- HZO (HfZrO4) (space group Pc), Al-F pair (Al_Zr–F_O), polar orthorhombic phase, Hf and Zr in alternate (001) planes, charge -1, spin 1/2, on the O site with 1 Hf and 2 Zr at a mean 2.11 Å, about C1 symmetry, nucleus: Hf with 7 O at 2.06 to 2.28 Å, 3.57 Å from the atom with the most spin: HSE06 (remark: hardly checked against measurements for such a metal; the isotropic part lacks core polarization) isotropic ¹⁷⁷Hf hyperfine coupling a 9.30 MHz, axial ¹⁷⁷Hf hyperfine coupling b (A∥ = a + 2b) 0.38 MHz
- monoclinic hafnium oxide, C-S pair (C_O–S_O), charge +1, spin 1/2, on the O site with 3 Hf at a mean 2.08 Å and the O site with 3 Hf at a mean 2.08 Å, about C1 symmetry, nucleus: Hf with 6 O at 2.04 to 2.23 Å and 1 C at 2.37 Å, 2.37 Å from the atom with the most spin: HSE06 (remark: the isotropic part lacks core polarization) isotropic ¹⁷⁷Hf hyperfine coupling a 65.7 MHz, axial ¹⁷⁷Hf hyperfine coupling b (A∥ = a + 2b) 7.59 MHz
- tetragonal hafnium silicate (HfSiO4) (space group I41/amd), Si-vacancy pair (Si_Hf–V_Hf), charge -1, spin 1/2, about C1 symmetry, nucleus: Hf with 8 O at 1.98 to 2.36 Å, 2.36 Å from the atom with the most spin: DD-PBE0 on HSE06 geometries (remark: the isotropic part lacks core polarization) isotropic ¹⁷⁷Hf hyperfine coupling a -11.8 MHz, axial ¹⁷⁷Hf hyperfine coupling b (A∥ = a + 2b) -0.49 MHz